Simulation summary

α-cristobalite SiO2(101) with 4.9 single silanols per nm², etch step (*O)3Si(NH2) + HCl(g) → (*O)2SiCl(NH2) + *OH (HCl breaking the Si-O back bond), 1.63 nm² cell by rev-vdW-DF2//r2SCAN+rVV10 (remark: r2SCAN+rVV10 missed its lab check on barriers; a higher saddle may lie on the way; a proton is already shared or passed in the adsorbed state) → activation barrier (from the adsorbed state) 1.88 eV, overall barrier (largest rise from any state to a later one) 1.88 eV
monoclinic hafnium oxide (P21/c, No. 14), In_Hf–S_O complex, charge +1, on the O site with 3 Hf at 2.04 to 2.14 Å, atom: O with 1 S at 1.71 Å, 2 Hf at 2.13 to 2.19 Å and 1 In at 2.47 Å, 1.7 Å from the defect by HSE06 ΔSCF on r2SCAN geometries (remark: such values missed their lab check) → core-level O 1s binding-energy shift (relative to the same site in the perfect crystal) 2.11 eV, core-level O 1s binding-energy shift (relative to the mean over O's sites in the perfect crystal) 1.85 eV